Calculated properties

crystal, system, method, Ag–N_ring bond distance [Å]
aqueous-phase [Ag(C2H2N3)2]−, "linear, singlet, ligand bound by 2 ring N; ligand, in any protonation state: 1,2,4-triazole", B3LYP-D4/C-PCM with no outer waters, 2.080